DFT results

Lu1 O8 Ta1 V1 Y1 in I-4, gap: HSE06, wavelength: 589, thickness: 500 / an independent-particle absorption spectrum (r2SCAN, shifted to HSE06's gap) / theoretical optical absorption edge minus bandgap: 0.03 eV / spread in the absorption edge across light polarizations: 0.12 eV / absorption coefficient at 589 nm: 0.00 per μm / theoretical maximum solar cell efficiency for a film 500 nm thick: 0.0 % / n at 589 nm: 2.16 / birefringence Δn at 589 nm: 0.093